Computed values

[optB86b-vdW] ordered Sn₀.₅Ge₀.₅Se₀.₅Te₀.₅ (No. 26): hole effective mass (harmonic mean over directions) = 0.284 m_0
[r²SCAN] InB₂N₃ (No. 156): heat of formation = -0.2 eV/atom
[revTPSS] double perovskite strontium aluminum tantalate: calculated minimum direct band gap = 3.650 eV
[r²SCAN] Ag₉Li (No. 123) (remark: without LO-TO splitting): highest phonon wavenumber at q = 0 (without LO–TO splitting) = 334 1/cm
[WC] MnCoAl (P4/nmm): calculated band gap = 0.0 eV
[PBEsol+SOC] Cu3Au-type Pt₃Ge: DOS near EF (about ±0.2 eV) = 0.394 states/eV per atom
[r²SCAN] Sr₄HfGe₃O₁₂ (No. 2): heat of formation = -2.8 eV/atom
[MGGAC] Al₂WO₆ (No. 162): calculated minimum direct band gap = 3.411 eV
[PET-MAD-S 1.6 (machine-learned potential)] Hf₄PtZn (No. 123): softest optical mode frequency at q = 0 (negative if unstable) = 60.87 1/cm
[GGA-PBEsol] Cs₂PtF₄Cl₂ (No. 139), -2% [001] uniaxial strain: ε(0) = 7
[r²SCAN] CuGa₃P₂Se₂ (No. 115): me* = 0.11 m_0
[TASK] Zn2As3Br (C2/c): me* = 0.32 m_0